First-principles data

| compound | space group | case | method | remark | result |
|---|---|---|---|---|---|
| ordered Mo0.5W1.5Ta | #35 | - | hybrid DFT (HSE06) | - | energy of formation -0.04 eV per atom |
| Bi3SbO4F4 | #8 | - | SevenNet-0+D3(BJ) (machine-learned potential) | - | lowest optical phonon at the zone centre (negative if imaginary) 42.51 cm⁻¹ |
| LaNiGe2Si | I4mm | - | MACE-MPA-0 (machine-learned potential) | - | shear modulus (Hill average) 50.82 GPa; Young's modulus (Hill average) 129.8 GPa; elastic constant C11 145.7 GPa; elastic constant C12 61.55 GPa; elastic constant C13 72.07 GPa; elastic constant C33 176.8 GPa |
| Cu5Ge | #155 | biaxial ε∥ = +1.6%, (0001) plane | SevenNet-0 (machine-learned potential) | - | volume 12.6 Å³ per atom |
| SnCu | #10 | - | DFT (PBEsol) | - | energy of formation 0.12 eV per atom |
| RuNbTa2 | #123 | biaxial ε∥ = -2.25%, (100) plane | rev-vdW-DF2 | without LO-TO splitting | top optical phonon 266 cm⁻¹ |
| AlZnY2 | #123 | - | DFT (PBEsol) | - | energy of formation -0.41 eV per atom |
| Cd4S2SeTe | #160 | uniaxial strain ∥ [1-100]: -0.75% | DFT (r2SCAN) | - | volume 28.5 Å³ per atom |
| rock-salt CdS | Fm-3m | +1% biaxial strain in the (001) plane | SCAN+rVV10 | - | energy relative to the unstrained cell 1.390 meV/atom; mean in-plane stress, positive in tension 1.611 GPa |
| Ga2Al3N3P2 | R3m | at 5 GPa | DFT (PBEsol) | - | volume 13.6 Å³ per atom |
| ordered PtS0.75Se1.25 | #156 | biaxial ε∥ = +2%, (0001) plane | HSE06+D3(BJ) | - | density of states within about 0.4 eV of the Fermi level 0.176 states/eV per atom; energy relative to the unstrained cell 10.81 meV/atom; mean in-plane stress, positive in tension 4.718 GPa |
| Ca2AgGa | P4/mmm | - | r2SCAN+SOC | - | density of states within about 0.2 eV of the Fermi level 0.603 states/eV per atom |